Within r2SCAN+rVV10 on r2SCAN geometries, the recoil ejection of O from the surface of bare MgO(100) (kick 50° from the outward normal at a random open azimuth to the O atom, which has 5 O-Mg bonds to the surface and is outermost, 1.41 nm² cell at 0 K) (remark: not checked against measurements) is found to have a frozen-atom removal energy (to take neutral O far away with every atom frozen) of 9.58 eV.
Within r2SCAN+rVV10 on r2SCAN geometries, the recoil ejection of SiCl from the surface of β-Si₃N₄(0001) with 6.0 Cl per nm² and 6.0 NH per nm² (kick along the outward normal to the group SiCl as a whole, which has 3 Si-N bonds to the surface and whose Si lies 1.80 Å below the highest atom, 1.50 nm² cell at 0 K) (remark: not checked against measurements) is found to have a frozen-atom removal energy (to take neutral SiCl far away with every atom frozen) of 13.00 eV.
The recoil ejection of SiH2F from the surface of H-terminated Si(111) (one H per surface Si) after addition of 3.5 HF per nm² (kick along the outward normal to the group SiH2F as a whole, which has 1 Si-Si bond to the surface and whose Si lies 0.64 Å below the highest atom, 1.15 nm² cell at 0 K) was studied in r2SCAN+rVV10 on r2SCAN geometries (remark: the same calculation in r2SCAN missed its lab check on differences between elements' cohesive energies), where its frozen-atom removal energy (to take neutral SiH2F far away with every atom frozen) equals 3.15 eV.
Within r²SCAN, the recoil ejection of H from the surface of H-terminated Si₀.₅Ge₀.₅(100)-(2×1) (one H per dimer atom) after addition of 1.6 HCl per nm² (kick along the outward normal to the H atom, which has 1 H-Ge bond to the surface and lies 0.49 Å below the highest atom, 1.22 nm² cell at 0 K) (remark: not checked against measurements) is found to have a frozen-atom removal energy (to take neutral H far away with every atom frozen) of 3.17 eV.
Within PBEsol on r2SCAN geometries, the recoil ejection of MoH from the surface of molybdenum (110) (clean starting surface, added hydrogen coverage 4.8 nm⁻²) (kick along the outward normal to the group MoH as a whole with ligands that it shared with its neighbours, which has 10 Mo-Mo, 1 Mo-H and 2 H-Mo bonds to the surface and whose Mo lies 1.10 Å below the highest atom, 0.84 nm² cell at 0 K) (remark: the same calculation in r2SCAN missed its lab check on differences between elements' cohesive energies) is found to have a frozen-atom removal energy (to take neutral MoH far away with every atom frozen) of 10.12 eV.
The recoil ejection of HfBr from the surface of hydroxylated monoclinic HfO2(001), with 7.6 bridging OH per nm², then modified (OH replaced by Br: 3.8 per nm²) (kick along the outward normal to the group HfBr as a whole with ligands that it shared with its neighbours, which has 5 Hf-O and 1 Br-Hf bonds to the surface and whose Hf lies 2.60 Å below the highest atom, 1.06 nm² cell at 0 K) was studied in r2SCAN+rVV10 on r2SCAN geometries (remark: not checked against measurements), where its frozen-atom removal energy (to take neutral HfBr far away with every atom frozen) equals 21.66 eV.
Within RPBE on r2SCAN geometries, the recoil ejection of S from the surface of copper (110) (clean starting surface, added sulfur coverage 11.2 nm⁻²) (kick along the outward normal to the S atom, which has 4 S-Cu bonds to the surface and is outermost, 0.72 nm² cell at 0 K) (remark: the same calculation in r2SCAN missed its lab check on differences between elements' cohesive energies) is found to have a frozen-atom removal energy (to take neutral S far away with every atom frozen) of 4.61 eV.
Within HSE06 on r2SCAN geometries, the recoil ejection of H from the surface of SH/H co-terminated Ge(100)-(2×1), one of each per dimer, SH aligned on one side of the row (kick along the outward normal to the H atom, which has 1 H-S bond to the surface and is outermost, 1.28 nm² cell at 0 K) (remark: the same calculation in r2SCAN missed its lab check on differences between elements' cohesive energies) is found to have a frozen-atom removal energy (to take neutral H far away with every atom frozen) of 3.77 eV.